formula & case & functional & remark & transition-state energy (relative to the separated reactants) [eV] & activation barrier (from the adsorbed state) [eV] & shift of the transition-state energy by the inhibitor (inhibited less uninhibited surface, each at its best site) [eV] & reaction energy (from the separated reactants to the adsorbed products) [eV] & reaction energy (from the separated reactants to the separated products) [eV] \\
\hline
OH-covered m-HfO2(-111) (terminal hydroxyls: 2.3 nm⁻², bridging hydroxyls: 2.3 nm⁻²) & reaction O-H* + HfCl4 → O-HfCl3* + HCl at a full inhibitor layer of aniline (bound by aniline + OH* → C6H6N* + H2O; 4.6 per nm²), less one molecule per cell,, 1.31 nm² cell & HSE06-D3(BJ)//r2SCAN+rVV10 & not checked against measurements & -0.01 & 0.78 & 2.65 & -0.07 & -0.63 \\